{"formula": "the gas-phase ion-pair formation e⁻ + tBuF → tBu⁺ + F⁻ + e⁻", "case": "parent molecule: tert-butyl fluoride", "xc": "PBE0-D3(BJ)//ωB97X-D3(BJ)", "remark": "not checked against measurements", "thermochemical threshold energy at 0 K [eV]": 8.28}
{"formula": "gas-phase dissociative ionization e⁻ + InPhCl2 → InPhCl + Cl⁺ + 2 e⁻", "xc": "PBE0-D3(BJ)//ωB97X-D3(BJ)", "remark": "not checked against measurements", "thermochemical threshold energy at 0 K [eV]": 16.87}
{"formula": "the gas-phase ion-pair formation e⁻ + Fe(C2H4)(CO)4 → Fe(C2H4)(CO)3⁻ + CO⁺ + e⁻", "xc": "r2SCAN-D4//ωB97X-D3(BJ)", "remark": "not checked against measurements; the double hybrid and the other functionals disagree", "thermochemical threshold energy at 0 K [eV]": 13.25}
{"formula": "gas-phase ion-pair formation e⁻ + HiPr-fmd → iPr-fmd⁺ (rearranged) + H⁻ + e⁻", "case": "parent molecule: N,N'-diisopropylformamidine", "xc": "r2SCAN-D4//ωB97X-D3(BJ)", "remark": "not checked against measurements", "thermochemical threshold energy at 0 K [eV]": 8.99}
{"formula": "gas-phase CO⁺ formation via e⁻ + Ru(C4H6)(CO)3 → Ru(C4H6)(CO)2 + CO⁺ + 2e⁻", "case": "ligand: butadiene", "xc": "r2SCAN-D4//ωB97X-D3(BJ)", "remark": "not checked against measurements", "thermochemical threshold energy at 0 K [eV]": 15.71}
{"formula": "the gas-phase dissociative electron attachment e⁻ + Ta(NEt)F3 → TaF3 + NEt⁻", "xc": "r2SCAN-D4//ωB97X-D3(BJ)", "remark": "not checked against measurements", "thermochemical threshold energy at 0 K [eV]": 5.56}
{"formula": "gas-phase dissociative electron attachment e⁻ + SiH3Ph → SiH2Ph + H⁻", "xc": "B2GP-PLYP-D3(BJ)//ωB97X-D3(BJ)", "remark": "not checked against measurements", "thermochemical threshold energy at 0 K [eV]": 3.27}
{"formula": "gas-phase dissociative ionization e⁻ + Ti(CF3)(OMe)3 → Ti(CF3)(OMe)2⁺ (rearranged) + OCH3 + 2 e⁻", "xc": "PBE0-D3(BJ)//ωB97X-D3(BJ)", "remark": "not checked against measurements", "thermochemical threshold energy at 0 K [eV]": 10.11}
{"formula": "the gas-phase dissociative electron attachment e⁻ + RhF4 → RhF3⁻ + F", "xc": "r2SCAN-D4//ωB97X-D3(BJ)", "remark": "not checked against measurements; a ground state's spin is unsure", "thermochemical threshold energy at 0 K [eV]": 0.20}
{"formula": "the gas-phase ion-pair formation e⁻ + PH2(SiMe3) → PH2⁻ + SiMe3⁺ + e⁻", "xc": "ωB97M-V//ωB97X-D3(BJ)", "remark": "not checked against measurements", "thermochemical threshold energy at 0 K [eV]": 8.11}
{"formula": "gas-phase H2O⁺ formation via e⁻ + SiH2(OH2) → SiH2 + H2O⁺ + 2e⁻", "xc": "ωB97M-V//ωB97X-D3(BJ)", "remark": "not checked against measurements", "thermochemical threshold energy at 0 K [eV]": 13.06}
{"formula": "the gas-phase dissociative ionization e⁻ + OSiMe3 → SiMe3 + O⁺ + 2 e⁻", "case": "parent molecule: trimethylsiloxyl radical", "xc": "CCSD(T)//ωB97X-D3(BJ)", "remark": "not checked against measurements", "thermochemical threshold energy at 0 K [eV]": 18.40}
{"formula": "the gas-phase dissociative electron attachment e⁻ + IrH2Cl → IrH2 + Cl⁻", "xc": "PBE0-D3(BJ)//ωB97X-D3(BJ)", "remark": "not checked against measurements", "thermochemical threshold energy at 0 K [eV]": -0.10}
{"formula": "gas-phase dissociative electron attachment e⁻ + WO2(OH)(OtBu) → WO(OH)(OtBu) + O⁻", "xc": "PBE0-D3(BJ)//ωB97X-D3(BJ)", "remark": "not checked against measurements", "thermochemical threshold energy at 0 K [eV]": 5.60}
{"formula": "the gas-phase ion-pair formation e⁻ + WO2(OH)(OtBu) → WO(OH)(OtBu)⁺ + O⁻ + e⁻", "xc": "r2SCAN-D4//ωB97X-D3(BJ)", "remark": "not checked against measurements", "thermochemical threshold energy at 0 K [eV]": 12.86}
{"formula": "dissociation of an isolated CF2 molecule into CF and F⁻ upon capture of a free electron", "xc": "ωB97M-V//ωB97X-D3(BJ)", "remark": "not checked against measurements", "thermochemical threshold energy at 0 K [eV]": 2.04}
{"formula": "the gas-phase ion-pair formation e⁻ + MoCl3(OEt) → MoCl2(OEt)⁺ + Cl⁻ + e⁻", "xc": "B2GP-PLYP-D3(BJ)//ωB97X-D3(BJ)", "remark": "not checked against measurements", "thermochemical threshold energy at 0 K [eV]": 7.67}
{"formula": "dissociative electron ionisation of an isolated ZnCl2 molecule giving neutral ZnCl, Cl⁺ and 2 outgoing electrons", "xc": "CCSD(T)//ωB97X-D3(BJ)", "remark": "not checked against measurements", "thermochemical threshold energy at 0 K [eV]": 17.38}
{"formula": "the gas-phase dissociative electron attachment e⁻ + PhSH → C6H5S⁻ (SMILES [S]c1ccccc1) + H", "case": "parent molecule: benzenethiol", "xc": "CCSD(T)//ωB97X-D3(BJ)", "remark": "not checked against measurements", "thermochemical threshold energy at 0 K [eV]": 1.06}
{"formula": "gas-phase dissociative electron attachment e⁻ + Ga(allyl)3 → Ga(allyl)2 + allyl⁻", "xc": "PBE0-D3(BJ)//ωB97X-D3(BJ)", "remark": "not checked against measurements", "thermochemical threshold energy at 0 K [eV]": 1.89}
{"formula": "gas-phase ion-pair formation e⁻ + SiMe(NH2)3 → Si(NH2)3⁺ + CH3⁻ + e⁻", "xc": "ωB97M-V//ωB97X-D3(BJ)", "remark": "not checked against measurements", "thermochemical threshold energy at 0 K [eV]": 9.26}
{"formula": "gas-phase dissociative electron attachment e⁻ + SiMe3Et → SiMe3 + C2H5⁻", "xc": "PBE0-D3(BJ)//ωB97X-D3(BJ)", "remark": "not checked against measurements", "thermochemical threshold energy at 0 K [eV]": 3.96}
{"formula": "the gas-phase dissociative ionization e⁻ + AlH2(OSiMe3) → AlH(OSiMe3) + H⁺ + 2 e⁻", "xc": "r2SCAN-D4//ωB97X-D3(BJ)", "remark": "not checked against measurements", "thermochemical threshold energy at 0 K [eV]": 17.00}
{"formula": "the gas-phase dissociative ionization e⁻ + Rh(CO)(PMe3) → Rh(CO)⁺ + PMe3 + 2 e⁻", "xc": "B2GP-PLYP-D3(BJ)//ωB97X-D3(BJ)", "remark": "not checked against measurements", "thermochemical threshold energy at 0 K [eV]": 9.96}
{"formula": "dissociation of an isolated ReO3F molecule into ReO2F and O⁻ upon capture of a free electron", "xc": "CCSD(T)//ωB97X-D3(BJ)", "remark": "not checked against measurements; some of this molecule's thresholds have a large triples correction", "thermochemical threshold energy at 0 K [eV]": 4.47}
{"formula": "dissociative electron ionisation of an isolated OCH2CF3 molecule into CF3⁺, neutral HCHO and 2 outgoing electrons", "case": "parent molecule: 2,2,2-trifluoroethoxyl radical", "xc": "ωB97M-V//ωB97X-D3(BJ)", "remark": "not checked against measurements", "thermochemical threshold energy at 0 K [eV]": 9.81}
{"formula": "dissociative attachment of a free electron to SiS2 (gas phase, products SiS⁻ and S)", "xc": "ωB97M-V//ωB97X-D3(BJ)", "remark": "not checked against measurements", "thermochemical threshold energy at 0 K [eV]": 2.98}
{"formula": "gas-phase dissociative ionization e⁻ + GaCl2(NMe3) → GaCl2⁺ + NMe3 + 2 e⁻", "xc": "B2GP-PLYP-D3(BJ)//ωB97X-D3(BJ)", "remark": "not checked against measurements", "thermochemical threshold energy at 0 K [eV]": 9.40}
{"formula": "dissociative electron capture by SnF(NH2) in the gas phase giving SnF + NH2⁻", "xc": "ωB97M-V//ωB97X-D3(BJ)", "remark": "not checked against measurements", "thermochemical threshold energy at 0 K [eV]": 2.66}
{"formula": "gas-phase dissociative ionization e⁻ + WF5(OtBu) → WF5⁺ + OtBu + 2 e⁻", "xc": "ωB97M-V//ωB97X-D3(BJ)", "remark": "not checked against measurements", "thermochemical threshold energy at 0 K [eV]": 13.14}
{"formula": "the gas-phase dissociative electron attachment e⁻ + WBr4 → WBr3 + Br⁻", "xc": "B2GP-PLYP-D3(BJ)//ωB97X-D3(BJ)", "remark": "not checked against measurements", "thermochemical threshold energy at 0 K [eV]": 0.23}
{"formula": "the gas-phase ion-pair formation e⁻ + SeH(SiMe3) → Se(SiMe3)⁺ + H⁻ + e⁻", "xc": "ωB97M-V//ωB97X-D3(BJ)", "remark": "not checked against measurements", "thermochemical threshold energy at 0 K [eV]": 10.90}